{"compound": "LiZnGaAs2", "space_group": "P-4m2", "method": "G₀W₀@r2SCAN (with r2SCAN's spin-orbit coupling added)", "computed smallest direct gap from G0W0 with spin-orbit coupling [eV]": 1.07, "computed G0W0+SOC direct–fundamental gap difference [eV]": 0.00}
{"compound": "BaSr3Fe2Ti2O12", "space_group": "P4/mmm", "method": "r2SCAN+U", "first-step weight loss due to O2 release [%]": 0.7}
{"compound": "Lu3Si2", "space_group": "P4/mbm", "method": "r2SCAN", "remark": "the magnetic order is undecided", "magnetic moment per atom [μB/atom]": 0.06}
{"compound": "HfSn2GeO8", "space_group": "I-42m", "method": "r2SCAN", "enthalpy of formation [eV atom⁻¹]": -2.27}
{"compound": "TaZn2 Laves phase", "system": "(0001) slab, slab: large", "method": "RPBE", "DFT (RPBE) adsorption energy for Cl* [eV]": -2.12, "DFT-RPBE OH adsorption energy [eV]": -1.67, "ΔE_Cl* − ΔE_OH* from RPBE [eV]": -0.44}
{"compound": "Nb16Sn5C12", "space_group": "P-6m2", "method": "r2SCAN", "magnetic moment per atom [μB/atom]": 0.00}
{"compound": "Cu7GaAl6O14", "space_group": "P63/m", "method": "r2SCAN", "computed bandgap [eV]": 2.14}
{"compound": "RaYPd4Ge2Si2", "space_group": "P4/mmm", "system": "(001) surface, another cut", "method": "r2SCAN", "surface energy γ [J m⁻²]": 0.78}
{"compound": "CaPb2O3", "space_group": "Pnma", "method": "r2SCAN+rVV10", "magnetic moment per atom [μB/atom]": 0.00}
{"compound": "Sr3LaSc8O16", "space_group": "Pm", "method": "r2SCAN", "shear modulus μ [GPa]": 90, "modulus of elasticity in tension [GPa]": 226}
{"compound": "SrNb2O4", "space_group": "Pbcm", "method": "r2SCAN", "enthalpy of formation [eV atom⁻¹]": -2.89}
{"compound": "LiTa7O12", "space_group": "P-31m", "method": "a learned potential, on slabs that it relaxed and DFT didn't", "average surface energy of the equilibrium crystal shape from slabs relaxed with a machine-learned potential rather than DFT [J m⁻²]": 0.95, "relative area of the predominant {hkl} family on the equilibrium crystal shape (ECS), from MLIP-optimized slabs without DFT reoptimization [%]": 63, "flatness of the Wulff construction from slabs optimized with a machine-learned interatomic potential and not with DFT": 3.63, "equilibrium crystal shape (ECS) elongation from MLFF-relaxed slabs without DFT relaxation": 1, "sphericity of the equilibrium crystal shape from slabs relaxed with a machine-learning potential rather than DFT": 0.71}
{"compound": "V4RuPt7", "space_group": "Cmm2", "method": "LDA", "volumetric mass density [g cm⁻³]": 16.76, "energy above the convex hull of competing phases [meV per atom]": 39, "total DOS at the Fermi energy [per eV per atom]": 0.81}
{"compound": "YAgScGaO5", "space_group": "P31m", "method": "r2SCAN", "electron density-of-states effective mass [m_0]": 0.50, "DOS effective mass md* for holes [m_0]": 12.95, "smallest vertical gap to the next band up among states near the conduction band edge [eV]": 1.06, "effective electron mass mn* in the direction of lowest mass [m_0]": 0.39, "maximum directional electron effective mass [m_0]": 0.58, "energy of the lowest opposite-spin conduction state above the conduction band minimum [eV]": 0.00}
{"compound": "Be4PoSe3", "space_group": "I-42m", "system": "H at an interstitial site (H_i)", "method": "r2SCAN+rVV10, against HSE06's band edges", "ionisation energy of the defect's deepest level with respect to the closer band edge [eV]": 0.98, "donor ionization energy ΔED from the conduction band edge [eV]": 1.67, "acceptor transition level relative to the valence band maximum [eV]": 0.98, "formation energy of interstitial H⁺ with the Fermi level at the valence band maximum [eV]": 1.26}
{"compound": "RbB4CN3", "space_group": "Cmcm", "method": "r2SCAN", "mean atomic volume [A^3/atom]": 14.3}
{"compound": "PdPbSn", "space_group": "Cmce", "system": "(100) slab", "method": "the study of adsorption in HSE06+D4 (starting from r2SCAN's structures)", "ΔE_ads of H (HSE06-D4) [eV]": 0.31, "E_ads of CO (HSE06+D4) [eV]": -0.91, "difference in adsorption energies (H minus CO) at the HSE06-D4 level [eV]": 1.22}
{"compound": "MgNiIn4Al4F30", "space_group": "P-1", "method": "HSE06", "computed bandgap [eV]": 2.11}
{"compound": "BaCu2CdO4", "space_group": "I-42m", "method": "PBEsol", "enthalpy of formation [eV atom⁻¹]": -1.21}
{"compound": "Y7ThB16", "space_group": "P6/mmm", "method": "LDA", "volumetric mass density [g cm⁻³]": 6.05, "energy above the convex hull of competing phases [meV per atom]": 22, "total DOS at the Fermi energy [per eV per atom]": 0.38}
{"compound": "BaMg2AlSb3", "space_group": "C2/m", "method": "r2SCAN+rVV10", "volumetric mass density [g cm⁻³]": 4.22, "energy above the convex hull of competing phases [meV per atom]": 75, "cohesion energy [eV atom⁻¹]": 3.25}
{"compound": "BaLa4Al3Si7", "space_group": "P-6m2", "method": "r2SCAN", "computed bandgap [eV]": 0.00}
{"compound": "SrNdGaO4", "space_group": "Aem2", "method": "r2SCAN", "mean atomic volume [A^3/atom]": 13.0}
{"compound": "Ba2HfTaO6", "space_group": "P4/mmm", "system": "(101) slab", "method": "r2SCAN", "surface energy γ [J m⁻²]": 1.40}
{"compound": "Pb7Hf3O20", "space_group": "P2/c", "system": "(510) surface", "method": "r2SCAN", "surface energy γ [J m⁻²]": 1.13}
{"compound": "BiAl(AsO3)(BO3)", "space_group": "P21", "method": "r2SCAN", "enthalpy of formation [eV atom⁻¹]": -2.11}
{"compound": "HgZnSi2As4", "space_group": "I-4", "method": "r2SCAN with spin-orbit coupling", "ΔE_valley (VBM, r2SCAN) [meV]": 0.000}
{"compound": "Ca3CuFe12Ti16O48", "space_group": "Cm", "method": "r2SCAN+U", "remark": "the magnetic order is undecided", "maximum atomic magnetic moment μ_max [μB]": 3.98, "Js [T]": 0.54, "energy gain of the FM state over the most stable alternative spin configuration [meV per magnetic atom]": -2}
{"compound": "Ti4Mo3Co", "space_group": "R-3m", "method": "r2SCAN", "shear modulus μ [GPa]": 35, "modulus of elasticity in tension [GPa]": 97}
{"compound": "Ti5C4N", "space_group": "Cmcm", "method": "r2SCAN", "shear modulus μ [GPa]": 209, "modulus of elasticity in tension [GPa]": 500}
{"compound": "NiCuSb2", "space_group": "P-3m1", "system": "(10-10) slab, treated as non-magnetic", "method": "r2SCAN", "surface energy γ [J m⁻²]": 0.72}
{"compound": "Os4GeSi3", "space_group": "R3", "method": "r2SCAN", "computed bandgap [eV]": 0.55}